Computed values

Q: What does HSE06 ΔSCF on r2SCAN+rVV10 geometries give for a V atom (in Cl2OV; bonded to O and 2 Cl, and to O of the surface) of the adsorbed product of the step O-H* + VOCl3 → O-VOCl2* + HCl on α-cristobalite SiO2(101) slab with single (Q3) silanols at a coverage of 4.9 nm⁻² (0.61 nm⁻² coverage) (remark: its lab check passed, but had no case like this; its calibration, in a metal, may not carry over; the product may have lower forms; less sure, as electrons probably drifted into a level that the hole pulls down; less sure for a transition metal in a compound)?
A: The V 2p3/2 binding energy (referenced to the vacuum level of the adsorbate-free surface, calibrated to one measured line) is 523.93 eV.